First-principles data

LAK on r2SCAN geometries gives an O atom (bonded to 3 In and 1 Zn; 3.05 Å from the defect) at an O vacancy (charge +2; the missing O was bonded to 2 In and 1 Zn; nearest metals In at 2.0 Å, In at 2.1 Å, Zn at 2.8 Å, Zn at 3.3 Å and Zn at 3.5 Å) in amorphous InZnO_x (In/Zn = 1/1) (remark: such values missed their lab check; a learned potential made the glass; the sign means little, as η is near 1) a ¹⁷O NMR quadrupolar coupling parameter C_Q of -2.30 MHz. r2SCAN with semicore states predicts that an O atom (bonded to 2 In and 2 Zn at 1.94 to 2.32 Å) (the higher in coupling of 2 such) in amorphous InGaZnO_x (In/Ga/Zn molar ratio 2/1/3) (pristine structure from quench run 2) (remark: such values missed their lab check; a learned potential made the glass) has a ¹⁷O NMR quadrupolar coupling parameter C_Q of -1.30 MHz. LAK on r2SCAN geometries predicts that an O atom (bonded to 1 Ga and 3 Zn at 1.97 to 2.04 Å) in amorphous InGaZnO_x (In/Ga/Zn molar ratio 3/1/2) (pristine structure from quench run 2) (remark: such values missed their lab check; a learned potential made the glass) has a ¹⁷O NMR quadrupolar coupling parameter C_Q of -2.02 MHz. HSE06 on r2SCAN geometries gives an O atom (bonded to 1 Ga and 2 Zn; 1.91 Å from the defect) at interstitial H (charge -1; as a hydroxyl; nearest metals Ga at 2.5 Å, Ga at 2.5 Å, Zn at 2.5 Å, Zn at 2.6 Å and Zn at 2.8 Å) in amorphous Ga-Zn oxide (Ga:Zn = 1:1) (remark: such values missed their lab check; a learned potential made the glass; metals trap two of the electrons, and in HSE06 such forms are almost never as stable as charge +1) a ¹⁷O NMR quadrupolar coupling parameter C_Q of 4.41 MHz.